DFT results

| Crystal | Space group | System | Functional | Result |
|---|---|---|---|---|
| U3WO9(OH)3 | R3 | - | r2SCAN+U | magnetization M 0.00 μB/atom |
| LiMn5Au3 | Amm2 | - | r²SCAN | magnetization M 0.00 μB/atom |
| Cs3AuPbGe3 | Pmm2 | - | r2SCAN+rVV10 | E_form -0.33 eV atom⁻¹ |
| BiAs3 | R-3m | - | HSE06 | computed bandgap 0.00 eV |
| W3TeSe5 | Cm | - | HSE06 | computed bandgap 1.38 eV |
| HfCo3Be2 | P6/mmm | - | PBE | bulk modulus B 182 GPa |
| Fe6Co6Ni4H5 | R3m | - | r²SCAN | volume per atom 8.9 Å^3/atom |
| CsAgSm2Te4 | Cmcm | no spin | PBE | E_form -1.17 eV atom⁻¹ |